Within PET-OMat-S (machine-learned potential), tetragonal SrZnSb$_2$ [I4/mmm] is found to have a lowest q = 0 optical phonon frequency ν$_{opt}$ (minus sign if imaginary) of -85.16 cm-1.
Within rVV10, monoclinic TiMnS$_4$ [P2/m] is found to have a lowest q = 0 optical phonon frequency ν$_{opt}$ (minus sign if imaginary) of -88.54 cm-1.
monoclinic Hf$_3$TiS$_3$Se$_5$ [Pm] was studied in PET-MAD-S 1.6+D3(BJ) (machine-learned potential), where its lowest q = 0 optical phonon frequency ν$_{opt}$ (minus sign if imaginary) equals -28.74 cm-1.
Rb2AuCuTe2 [C2/m] was studied in PET-OMAD-S (machine-learned potential), where its lowest q = 0 optical phonon frequency ν$_{opt}$ (minus sign if imaginary) equals 16.17 cm-1.
Within PET-OMat-S (machine-learned potential), Au6In3Sb2 [P21/c] is found to have a lowest q = 0 optical phonon frequency ν$_{opt}$ (minus sign if imaginary) of 14.42 cm-1.
hexagonal Cr$_4$AuGaC$_2$ [P-6m2] was studied in r2SCAN, where its lowest q = 0 optical phonon frequency ν$_{opt}$ (minus sign if imaginary) equals 59.42 cm-1.
Within PET-OMat-S (machine-learned potential), tetragonal Pb$_4$SnSSe$_4$ [I4/m] is found to have a lowest q = 0 optical phonon frequency ν$_{opt}$ (minus sign if imaginary) of -100.0 cm-1.
rhombohedral BaMgAuZn [R3m] was studied in PBEsol, where its lowest q = 0 optical phonon frequency ν$_{opt}$ (minus sign if imaginary) equals 57.82 cm-1.
tetragonal Rh$_4$PtGa$_5$ [P4/mmm] was studied in MACE-MPA-0 (machine-learned potential), where its lowest q = 0 optical phonon frequency ν$_{opt}$ (minus sign if imaginary) equals 31.56 cm-1.
Within PET-OMAD-S (machine-learned potential), tetragonal TiRuAgAl [I-4m2] is found to have a lowest q = 0 optical phonon frequency ν$_{opt}$ (minus sign if imaginary) of 124.8 cm-1.
Within PBEsol, trigonal Mg$_6$Pd$_2$Zn [P-3m1] is found to have a lowest q = 0 optical phonon frequency ν$_{opt}$ (minus sign if imaginary) of 43.56 cm-1.
Within MACE-MPA-0 (machine-learned potential), orthorhombic ZrPdSn [Pnma] (remark: doubtful: it relaxed to a cell whose proportions differ from the given one's by over 8%) is found to have a lowest q = 0 optical phonon frequency ν$_{opt}$ (minus sign if imaginary) of -34.88 cm-1.
orthorhombic ordered Zr$_{0.6}$Ti$_{0.4}$N [Immm] was studied in PET-MAD-S 1.6 (machine-learned potential), where its lowest q = 0 optical phonon frequency ν$_{opt}$ (minus sign if imaginary) equals 126.0 cm-1.
orthorhombic CsH$_2$I [Pmmn] was studied in LDA, where its lowest q = 0 optical phonon frequency ν$_{opt}$ (minus sign if imaginary) equals -189.7 cm-1.
Within MACE-MPA-0 (machine-learned potential), rhombohedral MnNiF$_6$ [R-3] is found to have a lowest q = 0 optical phonon frequency ν$_{opt}$ (minus sign if imaginary) of 117.2 cm-1.
monoclinic Pt$_2$Pd$_2$Ni$_5$ [C2/m] was studied in PET-OMat-S (machine-learned potential), where its lowest q = 0 optical phonon frequency ν$_{opt}$ (minus sign if imaginary) equals 98.11 cm-1.
tetragonal AgCd$_2$GaS$_4$ [I-42m] was studied in PET-OMAD-S (machine-learned potential), where its lowest q = 0 optical phonon frequency ν$_{opt}$ (minus sign if imaginary) equals 47.04 cm-1.
cubic Y$_6$In$_2$C [Fm-3m] was studied in PBEsol, where its lowest q = 0 optical phonon frequency ν$_{opt}$ (minus sign if imaginary) equals 53.91 cm-1.
monoclinic Ag$_9$Cu [C2/m] was studied in PET-OMAD-S (machine-learned potential), where its lowest q = 0 optical phonon frequency ν$_{opt}$ (minus sign if imaginary) equals 68.25 cm-1.
NiCuF6 [R-3] was studied in PBEsol, where its lowest q = 0 optical phonon frequency ν$_{opt}$ (minus sign if imaginary) equals 133.9 cm-1.
tetragonal RaSr$_2$F$_6$ [I4/mmm] was studied in PET-MAD-S 1.6+D3(BJ) (machine-learned potential), where its lowest q = 0 optical phonon frequency ν$_{opt}$ (minus sign if imaginary) equals 73.55 cm-1.
Within MEAM (force field), tetragonal TiNi$_3$Al$_4$ [I4/mmm] (remark: doubtful: it relaxed to a cell whose proportions differ from the given one's by over 8%) is found to have a lowest q = 0 optical phonon frequency ν$_{opt}$ (minus sign if imaginary) of 117.1 cm-1.
orthorhombic Hf$_3$Rh$_2$CuGaAl$_2$ [Amm2] was studied in PET-OMAD-S (machine-learned potential), where its lowest q = 0 optical phonon frequency ν$_{opt}$ (minus sign if imaginary) equals 86.34 cm-1.
tetragonal In$_4$GaNAs$_4$ [I-4] was studied in PET-OMat-S (machine-learned potential), where its lowest q = 0 optical phonon frequency ν$_{opt}$ (minus sign if imaginary) equals 58.52 cm-1.
Within PET-OMat-S (machine-learned potential), tetragonal Sc$_4$CoNi$_3$ [P4/mmm] is found to have a lowest q = 0 optical phonon frequency ν$_{opt}$ (minus sign if imaginary) of 75.21 cm-1.
Within PET-OMat-S (machine-learned potential), rhombohedral Sr$_2$AsCl [R-3m] is found to have a lowest q = 0 optical phonon frequency ν$_{opt}$ (minus sign if imaginary) of 68.25 cm-1.
tetragonal VPd$_7$ [I4/mmm] was studied in SevenNet-l3i5 (machine-learned potential), where its lowest q = 0 optical phonon frequency ν$_{opt}$ (minus sign if imaginary) equals 96.08 cm-1.
tetragonal Ba$_2$SrFeO$_6$ [I4/m] was studied in PBEsol, where its lowest q = 0 optical phonon frequency ν$_{opt}$ (minus sign if imaginary) equals 20.39 cm-1.
Within N12, Ir8Ni [I4/mmm] is found to have a lowest q = 0 optical phonon frequency ν$_{opt}$ (minus sign if imaginary) of 105.4 cm-1.
Within PBEsol, tetragonal IrNi$_4$Zn$_5$ [P4/mmm] is found to have a lowest q = 0 optical phonon frequency ν$_{opt}$ (minus sign if imaginary) of 73.11 cm-1.
trigonal Sc$_3$AgIn$_2$ [P-3m1] was studied in PET-OMat-S (machine-learned potential), where its lowest q = 0 optical phonon frequency ν$_{opt}$ (minus sign if imaginary) equals 41.46 cm-1.
Within PET-MAD-S 1.6 (machine-learned potential), tetragonal Sc$_4$ZrZn [P4/mmm] is found to have a lowest q = 0 optical phonon frequency ν$_{opt}$ (minus sign if imaginary) of 71.50 cm-1.